Computed values

Within HSE06, KNa₂O₄V (space group #121) is found to have a formation enthalpy of -2.26 eV atom⁻¹.

InS₂Sc (space group #160) was studied in vdW-DF2, where its V/N equals 25.0 Å³ per atom.

Within PBEsol, Al₆CuIr₂Ni (space group #38) is found to have a V/N of 13.5 Å³ per atom.

Within HSE06, Co3PO8 (space group R-3m) (at 20 GPa) is found to have a net magnetic moment μ of 0.17 μ_B/atom.

Within MVS, AlIr₂V (space group #225) (lattice fixed to that of Mn₂VAl) is found to have a net magnetic moment μ of 0.50 μ_B/atom.

Ge2ZrSnO6 (space group Pm) was studied in MACE-MPA-0 (machine-learned potential), where its bulk modulus B equals 99 GPa.

Ge20H46N2O2Zn2 (space group P-1) was studied in r²SCAN+D3(BJ), where its formation enthalpy equals 0.03 eV atom⁻¹.

Within PBEsol+D3, Kr (space group Fm-3m) (at 1.5 GPa) is found to have a m_h* (harmonic average over directions) of 1.288 m_0.

Within r²SCAN, Fe₃Ni₄Ta₂ (space group #12) (lattice fixed to that of V₂Fe₃Ni₄) is found to have a net magnetic moment μ of 0.76 μ_B/atom.

Within MS2, Cu₃KLiNaP₂ (space group #160) is found to have a m_h* (harmonic average over directions) of 0.231 m_0.

O₆S₂Ti (space group #164) was studied in HSE06+D3(BJ), where its calculated energy band gap equals 3.31 eV.

Ba6Zn2HgIn3 (space group Immm) was studied in optB88-vdW, where its density of states within about 0.4 eV of the Fermi energy equals 0.746 states/eV per atom.

Within MACE-MPA-0 (machine-learned potential), HfSi (space group #225) is found to have an arithmetic mean of the Voigt and Reuss shear moduli of 49.86 GPa, a Hill Young's modulus E_H of 130.2 GPa, a ΔE (vs. Pnma phase) of 264.3 meV atom⁻¹, a VRH Poisson's ratio of 0.306, a polycrystalline P-wave velocity of 4.446 km/s and a speed of sound (shear waves, polycrystal) of 2.350 km/s.

Within PBEsol, AuCdGe₂Sr (space group #119) is found to have a formation enthalpy of -0.45 eV atom⁻¹.

Within HSE06, PbTh (space group #166) (remark: doubtful: it includes the strain energy of another functional's geometry) is found to have a formation enthalpy of -0.29 eV atom⁻¹.

Within r²SCAN, Y2ScInP4 (space group I-4m2) is found to have a formation enthalpy of -1.29 eV atom⁻¹.

Within EAM (force field), TiPt2Al (space group P4/mmm) (remark: doubtful: it relaxed to a cell whose proportions differ from the given one's by over 8%) is found to have a lowest ω_opt(Γ) (< 0 if imaginary) of 63.66 1/cm.

Within HSE06, Ti7Cr (space group I4/mmm) is found to have a V/N of 16.3 Å³ per atom.

TaW3Se7Te (space group P3m1) was studied in rev-vdW-DF2, where its V/N equals 21.9 Å³ per atom.

Within SCAN, VRu4Ge3 (space group I4/mmm) is found to have a net magnetic moment μ of 0.11 μ_B/atom.

Within LDA (VWN), rutile O₂V (up-up-down-down spin configuration) is found to have a largest local spin magnetic moment μ_spin of 0.239 μB and an energy relative to the ferromagnetically initialized solution of 21.11 meV per V atom.

Within HSE06, AlMg₂Si₂ (space group #71) ([010] axis strained uniaxially by +1.6%) is found to have a calculated energy band gap of 0.00 eV.

FeMnNbSc (space group #131) was studied in PET-OMat-S (machine-learned potential), where its elastic stiffness constant C44 equals 46.13 GPa, its VRH Poisson's ratio equals 0.326, its polycrystalline P-wave velocity equals 5.798 km/s, its speed of sound (shear waves, polycrystal) equals 2.945 km/s and its Debye temperature Θ_D from the average sound velocity equals 401.4 K.

Within SevenNet-0 (machine-learned potential), CdCu₄O₅ (space group #139) (remark: without LO-TO splitting) is found to have a highest optical phonon frequency at Γ of 507 1/cm.